r²SCAN+rVV10 gives one Zr atom on a free-standing octahedral (1T) PtS2 monolayer missing one S atom from its upper face (as adsorbed, incident from above) a q_Bader(Zr) of 1.76 e, a Hirshfeld moment on Zr of 0.00 Bohr magnetons, a net magnetic moment (spin) of 0.0 Bohr magnetons and a shortest Zr–Pt interatomic distance of 2.50 Å.
B3LYP-D4/C-PCM with no outer waters predicts that the aqueous species Zr(C10H14N2O8)(H2O)2²⁺ (dodecahedral, singlet, ligand bound by 2 amine N and 4 carboxyl O, protonated at carboxyl O ×2; ligand, in any protonation state: ethylenediaminetetraacetate) has a d_min(Zr–O_carboxyl) of 2.074 Å, a max r(Zr–O) for bound carboxyl O of 2.250 Å, a minimum Zr–N_amine distance of 2.471 Å, a d_max(Zr–N_amine) of 2.486 Å, a length of the shortest Zr–OH₂ bond of 2.262 Å and a Zr–H2O bond length (max) of 2.296 Å.